* gas-phase In(CH3)2F···Al(CH3)3 adduct formed prior to ligand exchange to In(CH3)3 and Al(CH3)2F, singlet: ωB97X-D3(BJ) distance between the In and F atoms whose bond is broken in the reaction 1.98 Å, Mayer bond index of the In-F bond that the reaction cleaves 0.78, distance between the Al and C atoms whose bond is broken in the reaction 2.17 Å, Mayer bond index of the Al-C bond that the reaction cleaves 0.59, In–C separation for the bond created by the reaction 2.31 Å, MBO(In–C) for the bond formed during the reaction 0.52